Relaxed structures from a DFT study of B on Ga's site next to Cd on Ga's site in GaN (P63mc)

They can include metastable forms and reference structures, such as a clean host or a free molecule. Learned potentials proposed many of the starting structures, and made any amorphous part.

A periodic cell (BCdGa148N150, charge -1), relaxed in HSEsol:
300
Lattice="15.8109 0 0 -7.9054 13.6926 0 0 0 15.4283" pbc="T T T"
Ga 11.082 4.464 0
Ga 4.755 4.562 0.001
Ga 7.903 4.56 0.003
Ga 6.331 7.304 0
Ga 4.748 10.042 0.001
Ga -4.754 10.052 0.003
Ga 1.599 10.07 0
Ga -6.339 12.78 0.003
Ga -3.167 12.782 -0.001
Ga 0.01 12.785 0.001
Ga 3.204 12.818 0.006
N 12.63 1.822 1.665
N -0.009 1.829 1.933
N 3.155 1.824 1.935
N 6.325 1.824 1.937
N 9.486 1.826 1.933
N 1.586 4.565 1.94
N 4.747 4.564 1.943
N 7.902 4.564 1.942
N 11.062 4.555 1.937
N -3.163 7.309 1.941
N 0 7.309 1.941
N 3.163 7.303 1.94
N 6.327 7.303 1.941
N 9.491 7.299 1.938
N -4.748 10.045 1.943
N -1.583 10.043 1.939
N 1.585 10.048 1.941
N 4.745 10.038 1.94
N 7.903 10.045 1.938
N -6.329 12.778 1.942
N -3.166 12.78 1.94
N -0.001 12.779 1.94
N 3.164 12.775 1.94
N 6.315 12.783 1.932
N -1.583 4.564 2.151
Ga 11.098 0.93 2.497
Ga 14.186 0.941 2.487
Ga 12.645 3.61 2.521
Ga 1.565 0.916 2.561
Ga 4.738 0.915 2.564
Ga 7.91 0.913 2.564
Ga 6.324 3.649 2.572
Ga 0.004 3.652 2.59
Ga 3.16 3.652 2.568
Ga 9.485 3.65 2.567
Ga -1.583 6.394 2.594
Ga 1.575 6.388 2.568
Ga 4.743 6.39 2.57
Ga 7.909 6.389 2.57
Ga 11.078 6.379 2.562
Ga -3.165 9.128 2.57
Ga 0.001 9.13 2.567
Ga 3.162 9.128 2.57
Ga 6.325 9.128 2.571
Ga 9.485 9.126 2.566
Ga -4.748 11.869 2.573
Ga -1.583 11.867 2.569
Ga 1.583 11.872 2.569
Ga 4.743 11.865 2.567
Ga 7.896 11.875 2.563
N 1.577 0.91 4.504
N 4.741 0.914 4.508
N 7.905 0.912 4.506
N 11.078 0.917 4.459
N 14.21 0.922 4.456
N 0.019 3.642 4.536
N 6.324 3.65 4.513
N 12.627 3.622 4.491
N 3.165 3.651 4.511
N 9.479 3.651 4.506
N -1.583 6.411 4.541
N 1.58 6.39 4.514
N 4.744 6.39 4.511
N 7.905 6.389 4.512
N 11.069 6.386 4.508
N -3.166 9.132 4.513
N 0.002 9.133 4.511
N 3.163 9.129 4.511
N 6.324 9.128 4.512
N 9.483 9.128 4.509
N -4.746 11.868 4.513
N -1.583 11.869 4.511
N 1.58 11.87 4.509
N 4.742 11.863 4.505
N 7.901 11.868 4.505
Ga -0.012 1.819 5.126
Ga 3.156 1.825 5.138
Ga 6.324 1.824 5.141
Ga 9.495 1.822 5.12
Ga 12.643 1.82 5.138
Ga -1.59 4.557 5.096
Ga 4.743 4.563 5.141
Ga 7.905 4.562 5.143
Ga 11.069 4.555 5.129
Ga 3.161 7.302 5.14
Ga 6.325 7.302 5.142
Ga 9.489 7.3 5.139
Ga -4.746 10.042 5.141
Ga -1.582 10.042 5.14
Ga 1.582 10.045 5.141
Ga 4.743 10.042 5.143
Ga 7.904 10.044 5.141
Ga -6.329 12.781 5.138
Ga -3.164 12.781 5.141
Ga -0.001 12.781 5.141
Ga 3.164 12.789 5.12
Ga 6.319 12.792 5.116
Ga 1.584 4.563 5.15
Ga -3.166 7.306 5.15
Ga 0 7.307 5.15
N -0.006 1.819 7.071
N 3.16 1.823 7.079
N 6.324 1.823 7.083
N 9.488 1.823 7.065
N 12.646 1.82 7.076
N -1.586 4.561 7.058
N 1.582 4.563 7.09
N 4.744 4.563 7.082
N 7.907 4.562 7.085
N 11.065 4.561 7.074
N -3.168 7.304 7.091
N 0.001 7.305 7.09
N 3.165 7.304 7.08
N 6.325 7.302 7.083
N 9.486 7.302 7.081
N -4.746 10.042 7.082
N -1.582 10.043 7.081
N 1.582 10.044 7.082
N 4.743 10.043 7.084
N 7.905 10.042 7.082
N -6.328 12.779 7.08
N -3.164 12.78 7.082
N 0 12.781 7.083
N 3.162 12.781 7.065
N 6.322 12.78 7.062
Ga 1.575 0.914 7.711
Ga 4.741 0.913 7.715
Ga 7.909 0.915 7.714
Ga 11.064 0.91 7.706
Ga 14.228 0.908 7.704
Ga -0.011 3.649 7.705
Ga 3.162 3.649 7.713
Ga 6.325 3.65 7.715
Ga 9.491 3.646 7.713
Ga 12.651 3.652 7.702
Ga -1.583 6.38 7.708
Ga 1.583 6.391 7.712
Ga 4.743 6.389 7.714
Ga 7.907 6.389 7.715
Ga 11.065 6.383 7.714
Ga -3.164 9.129 7.714
Ga -0.001 9.131 7.715
Ga 3.162 9.129 7.714
Ga 6.324 9.129 7.715
Ga 9.485 9.127 7.715
Ga -4.747 11.868 7.713
Ga -1.582 11.867 7.715
Ga 1.585 11.87 7.712
Ga 4.743 11.873 7.709
Ga 7.899 11.87 7.711
N 11.062 0.909 9.639
N 14.228 0.906 9.635
N 3.165 3.647 9.65
N 12.649 3.649 9.64
N 1.585 6.392 9.646
N 1.576 0.914 9.651
N 4.742 0.913 9.656
N 7.91 0.915 9.657
N -0.008 3.648 9.653
N 6.325 3.649 9.654
N 9.491 3.644 9.657
N -1.582 6.381 9.653
N 4.744 6.389 9.653
N 7.907 6.388 9.655
N 11.064 6.381 9.653
N -3.163 9.131 9.651
N 0 9.134 9.651
N 3.162 9.129 9.653
N 6.325 9.128 9.654
N 9.485 9.126 9.656
N -4.746 11.868 9.653
N -1.582 11.868 9.655
N 1.586 11.871 9.655
N 4.742 11.872 9.655
N 7.898 11.869 9.654
Ga -0.013 1.818 10.289
Ga 3.156 1.825 10.29
Ga 6.326 1.824 10.289
Ga 9.497 1.82 10.302
Ga 12.647 1.821 10.26
Ga -1.591 4.556 10.31
Ga 1.58 4.564 10.272
Ga 4.743 4.562 10.286
Ga 7.909 4.56 10.285
Ga 11.076 4.555 10.297
Ga -3.165 7.301 10.277
Ga 0.001 7.302 10.276
Ga 3.162 7.302 10.287
Ga 6.325 7.301 10.287
Ga 9.49 7.298 10.292
Ga -4.744 10.041 10.287
Ga -1.582 10.04 10.289
Ga 1.582 10.044 10.288
Ga 4.743 10.044 10.284
Ga 7.905 10.044 10.289
Ga -6.329 12.781 10.287
Ga -3.164 12.78 10.288
Ga 0.001 12.78 10.287
Ga 3.163 12.789 10.299
Ga 6.321 12.79 10.3
N -0.028 1.803 12.224
N 3.152 1.823 12.23
N 6.329 1.821 12.23
N 9.509 1.814 12.248
N 12.643 1.805 12.17
N 11.08 4.546 12.238
N 1.592 4.571 12.2
N 4.747 4.563 12.223
N 7.908 4.56 12.222
N -3.175 7.309 12.205
N 0.01 7.309 12.205
N 3.166 7.305 12.225
N 6.328 7.302 12.226
N 9.493 7.296 12.232
N -4.747 10.044 12.224
N -1.582 10.041 12.227
N 1.585 10.05 12.226
N 4.745 10.043 12.222
N 7.905 10.046 12.23
N -6.329 12.779 12.224
N -3.165 12.78 12.227
N 0.001 12.78 12.226
N 3.165 12.797 12.243
N 6.318 12.798 12.245
N -1.603 4.548 12.259
Ga 0.018 3.641 12.847
Ga -1.584 6.407 12.849
Ga 1.56 0.913 12.866
Ga 4.738 0.914 12.861
Ga 7.917 0.912 12.864
Ga 11.112 0.93 12.912
Ga 14.181 0.94 12.905
Ga 9.489 3.648 12.864
Ga 12.632 3.574 12.912
Ga 3.159 3.654 12.86
Ga 6.326 3.65 12.859
Ga 1.578 6.388 12.855
Ga 4.744 6.388 12.859
Ga 7.909 6.386 12.859
Ga 11.081 6.373 12.863
Ga -3.166 9.126 12.86
Ga 0.003 9.128 12.861
Ga 3.163 9.129 12.858
Ga 6.325 9.128 12.857
Ga 9.487 9.126 12.861
Ga -4.749 11.869 12.859
Ga -1.581 11.867 12.86
Ga 1.587 11.876 12.863
Ga 4.742 11.867 12.861
Ga 7.897 11.877 12.863
N 0.17 3.56 14.721
N -1.582 6.571 14.731
N 1.541 0.893 14.802
N 4.742 0.916 14.8
N 7.947 0.917 14.802
N 12.475 3.266 14.821
N 6.33 3.648 14.795
N 9.456 3.644 14.794
N 3.198 3.651 14.794
N 11.092 6.332 14.804
N 1.585 6.393 14.794
N 4.75 6.392 14.799
N 7.91 6.387 14.797
N 3.168 9.133 14.797
N 6.326 9.128 14.795
N 9.481 9.124 14.801
N -3.183 9.159 14.797
N 0.024 9.17 14.797
N -4.755 11.874 14.797
N -1.578 11.877 14.798
N 1.611 11.907 14.801
N 4.743 11.857 14.794
N 7.868 11.901 14.803
N 11.261 0.986 14.882
N 13.99 1.037 14.871
Ga -0.07 1.836 15.42
Ga 3.135 1.826 15.419
Ga 6.34 1.824 15.425
Ga 9.557 1.83 15.425
B 12.589 1.813 15.399
Cd -1.638 4.514 15.416
Ga 1.599 4.553 15.421
Ga -3.16 7.32 15.424
Ga 0.001 7.325 15.421
Ga 3.161 7.303 15.426
Ga 9.506 7.279 15.425
Ga -1.581 10.043 15.423
Ga 7.895 10.056 15.426
Ga 6.27 12.845 15.425
